Calculated properties

Formula; Symmetry; Theory; Result
ScInAl2N4; Cm; r²SCAN; directionally averaged hole effective mass (harmonic mean) 0.665 m_0
Al2SeS; P2/m; rVV10; "directionally averaged hole effective mass (harmonic mean) 0.439 m_0; G_Hill 17.84 GPa; E_VRH 45.44 GPa; highest zone-center phonon frequency of the computed cell 459.3 cm-1; polycrystalline Poisson's ratio ν (Hill average) 0.273"